MgLaPt in P4/nmm, #129
functional: r²SCAN
unit-cell parameter a: 4.250 Å
unit-cell parameter c: 7.853 Å
crystallographic density D_x: 8.390 g/cm³
average distance from each atom to its closest neighbor: 2.938 Å